Calculated properties

InTaF$_6$ in Fm$\bar{3}$m, #225 by DFT (PBE) → calculated direct band gap 4.08 eV
LiPd$_4$Cd$_3$ in P4/mmm, #123, nonmagnetic calculation by DFT (r2SCAN) → shear modulus of elasticity 39 GPa, tensile modulus 104 GPa